With transition-state theory on r2SCAN+rVV10, we obtain for the reaction Ru(chd)(CO)3 → Ru(chd)(CO)2* + CO (Ru(chd)(CO)3 = tricarbonyl(1,3-cyclohexadiene)ruthenium) at a full inhibitor layer of butylphosphonic acid (bound by BuPO3H2 + OH* → PC4H10O3* + H2O; 3.4 per nm²) on amorphous SiO2 with 4.1 OH/nm² (1.45 nm² slab cell, gas phase at 10 Pa) (remark: not checked against measurements; from a constrained structure, not a true saddle; one patch of a glass that a learned potential made; the slab has a lower form; with estimated vibrations) a log10 of the prefactor of the reaction from the adsorbed state in s⁻¹ at 250 °C of 13.9 and a log10[k(250 °C)/s⁻¹] for the adsorbed precursor state reacting of -24.6.